DFT results

| formula | space group | case | method | result | lab value |
|---|---|---|---|---|---|
| PbLaRhTiO6 | #146 | - | r2SCAN | ρ 8.06 g cm⁻³; cohesive energy of the solid 5.84 eV atom⁻¹ | - |
| ordered Ga0.25Al0.75N | #121 | - | r2SCAN | ρ 4.03 g cm⁻³; energy relative to competing phases 19 meV per atom; cohesive energy of the solid 5.46 eV atom⁻¹ | - |
| Ca-La-Ru-Sn compound CaLaRuSn | #62 | - | r2SCAN | ρ 6.25 g cm⁻³; cohesive energy of the solid 4.35 eV atom⁻¹; density of states at the Fermi level 0.726 per eV per atom | - |
| BaLaPd4GeSi3 | #127 | - | r2SCAN | ρ 7.16 g cm⁻³; cohesive energy of the solid 4.83 eV atom⁻¹; density of states at the Fermi level 0.397 per eV per atom | - |
| indium titanium sulfide InTiS2 | #166 | spin-paired calculation | r2SCAN | ρ 4.41 g cm⁻³; cohesive energy of the solid 4.43 eV atom⁻¹; density of states at the Fermi level 0.533 per eV per atom | - |
| Ca3Co2Ge3O12 | #230 | - | r²SCAN+U | ρ 4.63 g cm⁻³; energy relative to competing phases 0 meV per atom | - |
| Hf3TeSe5 | #157 | - | r²SCAN+rVV10 | ρ 7.38 g cm⁻³; energy relative to competing phases 7 meV per atom; cohesive energy of the solid 5.45 eV atom⁻¹ | - |
| TiTaN2 | P63/mmc | - | r2SCAN | ρ 10.59 g cm⁻³; cohesive energy of the solid 7.14 eV atom⁻¹; density of states at the Fermi level 0.465 per eV per atom | - |
| Be2AlCN | #185 | - | r2SCAN | ρ 2.86 g cm⁻³; energy relative to competing phases 110 meV per atom; cohesive energy of the solid 5.43 eV atom⁻¹ | - |
| Pt5Al | P-62m | - | r2SCAN | ρ 18.45 g cm⁻³; energy relative to competing phases 101 meV per atom; cohesive energy of the solid 5.73 eV atom⁻¹; density of states at the Fermi level 0.79 per eV per atom | - |
| La3NTe | P63/mmc | - | r²SCAN+rVV10 | ρ 7.34 g cm⁻³; energy relative to competing phases 98 meV per atom; cohesive energy of the solid 5.30 eV atom⁻¹; density of states at the Fermi level 0.52 per eV per atom | - |
| Ti2TlC MAX phase | - | - | r2SCAN | ρ 8.49 g cm⁻³; energy relative to competing phases -42 meV per atom; cohesive energy of the solid 5.44 eV atom⁻¹; density of states at the Fermi level 0.28 per eV per atom | density = 8.63 g/cm³ (theoretical density from lattice parameters) |